Simulation summary

Compound  Symmetry  Case  Method  Remark  Result
cubic NiAl  Pm-3m  Re at the Al position (Re_Al)  r²SCAN + defect scattering theory  not checked against measurements; it's magnetic in only some functionals  residual resistivity per atomic percent in the dilute limit 16.9 μΩ cm per at.%
wurtzite-type AlN with gadolinium substituted on 16.7% of the cation sites  -  (0001) film, -1% biaxial strain, Al40Gd8N48 SQS cell, homogeneous polarization switching via the h-BN-like structure  r²SCAN+rVV10  this method missed its lab check; real films switch at far lower fields  ideal coercive field from the steepest point of the switching energy profile, forward 41.0 MV/cm; homogeneous-switching coercive field from the path's steepest slope, backward 40.1 MV/cm
aqueous cleavage of the Si-O bond of Si(CH3)-O at a corner of the cage Si4O6, whose other corners bear H (a cluster model of a low-k organosilicate) by H3PO4  -  1 M etchant, 3 more waters treated explicitly, associative channel  ωB97M-V/SMD//B3LYP-D4  this method missed its lab check  Eel(reactant complex) − Eel(separated reactants) -33.6 kJ/mol; electronic energy of TS1 (Si–O bond formation and H transfer) relative to the separated reactants 4.3 kJ/mol; electronic energy of INT (adduct) relative to infinitely separated reactants -4.4 kJ/mol; ΔEel(TS2, Si–O cleavage + 2 H transfers) vs. separated reactants 9.4 kJ/mol; electronic energy ΔE of the product complex referenced to the free reactants -106.4 kJ/mol
Si0.5Ge0.5(100)-(2×1) with one H per dimer atom, after adsorption of 3.3 HF per nm²  -  reaction HF(g) → HF(surface, split or whole), surface area of 1.23 nm² per cell  RPBE//r²SCAN+rVV10  r2SCAN+rVV10 missed its lab check on metals; a rebuilt layer, which a real surface needn't reach; one random arrangement of the alloy  cumulative average reaction energy up to this coverage, starting from zero -0.83 eV; average ΔE of reaction over the coverage range from 2.4 per nm² to the present coverage -0.32 eV
underdense amorphous InGaZnO4 of density 4.75 g/cm³  -  In atom (neighbours O at 2.10, 2.10, 2.11, 2.19 and 2.20 Å; nearest metal In at 3.15 Å; 2.34 Å from the defect) at an O vacancy (charge +1; the missing O was bonded to 1 In, 2 Ga and 1 Zn; nearest metals Ga at 1.9 Å, Ga at 2.1 Å, In at 2.3 Å, Zn at 2.5 Å and Ga at 2.9 Å)  LAK on r²SCAN geometries  a learned potential made the glass; this form is never the stable one in HSE06  l = 0 component of the spin population in the atom's PAW augmentation sphere 0.005 electrons; atomic p spin population (PAW sphere) 0.001 electrons; d contribution to the atomic spin moment inside the PAW sphere 0.002 electrons
the gas-phase reaction Mg(EtCp)2 + NH3 → Mg(EtCp)(NH2) + EtCpH  -  -  r²SCAN-D4//PBE0-D3(BJ)  not checked against measurements  molar enthalpy of reaction, Δ_rH_m, at 298 K 99.4 kJ/mol
CH3OH surface species on a NbSi2(10-12) slab with silicon termination  -  -  r²SCAN+rVV10//rev-vdW-DF2  the same calculation in rev-vdW-DF2 missed its lab check on binding energies  ΔG_ads (harmonic approximation, 200 °C, 10 Pa) 0.51 eV; ΔG_ads (harmonic approximation, 300 °C, 10 Pa) 0.74 eV; ΔG_ads (harmonic approximation, 400 °C, 10 Pa) 0.97 eV
wurtzite-type ZnO with magnesium substituted on 41.7% of the cation sites  -  zero stress, one Zn28Mg20O48 special quasirandom structure (SQS), single-domain  r2SCAN  not checked against measurements  stiffness tensor element c11 206 GPa; stiffness tensor element c12 117 GPa; stiffness tensor element c13 104 GPa; stiffness tensor element c33 190 GPa; stiffness tensor element c44 45 GPa
SiO2 (amorphous, dried, strained exposed Si, 1.4 free OH/nm²)  -  reaction SnCl4 → SnCl3* + Cl*, 1.45 nm² periodic slab, gas held at 10 Pa  transition-state theory on HSE06-D3(BJ)//r²SCAN+rVV10  r2SCAN+rVV10 missed its lab check on sticking probabilities; an unconfirmed saddle; one patch of a glass that a learned potential made; the slab has a lower form; with estimated vibrations  log10 of the first-order rate constant for reaction of the adsorbed species, in s⁻¹, at 250 °C 7.0
gas-phase reaction Zr(OMe)3(OiPr) → Zr(OH)(OMe)3 + propene  -  -  ωB97M(2)//PBE0-D3(BJ)  not checked against measurements  one-step enthalpy of the transition state relative to the reactants at 298 K 266.8 kJ/mol
gas-phase dissociation Si(NEt2)⁻ → Si + NEt2⁻  -  -  ωB97M-V//ωB97X-D3(BJ)  not checked against measurements; a ground state's spin is unsure; more diffuse functions might bind the anion more  D(0 K) 3.28 eV
monoclinic HfO2  -  N at an interstitial site (N_i), net spin moment: 0 μB for charge +3, 1 μB for charge +2  HSE06  such values missed their lab check  lattice relaxation energy in charge state +3, starting from the relaxed structure of charge state +2 1.27 eV; Huang–Rhys factor in charge state +3, starting from the geometry of charge state +2 31; energy of the effective phonon mode at charge +3, 1D configuration coordinate for the +3/+2 transition 36 meV; lattice relaxation energy in charge state +2, starting from the relaxed structure of charge state +3 1.40 eV; Huang–Rhys factor in charge state +2, starting from the geometry of charge state +3 35; energy of the effective phonon mode at charge +2, 1D configuration coordinate for the +3/+2 transition 35 meV
reaction Rh(CH2CHCHCH2)Cp(g) + 47/4 O2(g) → Rh(s) + 9 CO2(g) + 11/2 H2O(g)  -  -  RPBE//rev-vdW-DF2  this method missed its lab check, putting depositions too far uphill  electronic contribution to the reaction energy -49.09 eV; ΔrG at 200 °C, pi = 1 bar for every gas -49.64 eV; ΔrG at 300 °C, pi = 1 bar for every gas -49.83 eV; ΔrG at 400 °C, pi = 1 bar for every gas -50.03 eV
pristine Si(100) in the p(2×2) asymmetric-dimer structure  -  band of the symmetric C-H stretch of CH3 bonded to C (4 modes per cell) at the reacting site after the step Hf(NEtMe)4 → Hf(NEtMe)3* + NEtMe*, in-plane cell area of 1.2 nm²  rev-vdW-DF2  not checked against measurements; the product may have lower forms  absolute IR intensity A per cell (E-field perpendicular to the surface) 19 km/mol
free-standing (100) slab of polar orthorhombic (Pca21) ZrO2 with 5 cation layers  -  polar c axis, bare surfaces  r²SCAN+rVV10  not checked against measurements  total energy of the corresponding bulk phase relative to the bulk m-phase (P21/c) 34.8 meV per cation
cubic Al3Sc  Pm-3m  -  r2SCAN  not checked against measurements  bulk Sharvin conductance per unit area in the [1-21] direction at room temperature 0.562 ×10¹⁵ S/m²